DFT results

r²SCAN+U run on Co3OF5 [Cm] finished: magnetization M = 0.11 Bohr magnetons per atom
r²SCAN+U run on Na₂Mn₂CrO₆ [C2, no. 5] finished: magnetization M = 0.18 Bohr magnetons per atom
r2SCAN run on Li₂MnGeSe₄ [Pmn2₁, no. 31] finished: magnetization M = 0.00 Bohr magnetons per atom
r2SCAN run on Co2RuAlC [P4/mmm] finished: magnetization M = 0.00 Bohr magnetons per atom
r²SCAN+rVV10 run on ThPuTe₆ [Amm2, no. 38] finished: magnetization M = 0.00 Bohr magnetons per atom
r²SCAN+U run on ScCrF₅ [P2₁/c, no. 14] finished: magnetization M = 0.57 Bohr magnetons per atom
r2SCAN run on MnAm₆Si₂S₁₄ [P3, no. 143] finished: magnetization M = 1.78 Bohr magnetons per atom
r²SCAN+U+rVV10 run on K₂BaMnBr₆ [P2₁/c, no. 14] finished: magnetization M = 0.50 Bohr magnetons per atom
r2SCAN run on Co₂TiSi [Fm-3m, no. 225] finished: magnetization M = 0.50 Bohr magnetons per atom; vs experimental value: saturation moment per atom = 0.49 μB (L2_1)
r2SCAN run on LaFe₂Ni₃ [P6/mmm, no. 191] finished: magnetization M = 1.19 Bohr magnetons per atom
r²SCAN+rVV10 run on ZnMnIn4S8 [Cm] finished: magnetization M = 0.00 Bohr magnetons per atom
r2SCAN run on Sr₆Ni₂Ag [Immm, no. 71] finished: magnetization M = 0.14 Bohr magnetons per atom
r²SCAN+U run on La₃MoO₇ [P2₁2₁2₁, no. 19] finished: magnetization M = 0.00 Bohr magnetons per atom
r2SCAN run on double perovskite Ca₂ScOsO₆ finished: magnetization M = 0.00 Bohr magnetons per atom
r²SCAN+U run on lithium tetrafluoronickelate(II) [Imma, no. 74] finished: magnetization M = 0.00 Bohr magnetons per atom
r2SCAN run on Mn6GaAl [P4/mmm] finished: magnetization M = 0.00 Bohr magnetons per atom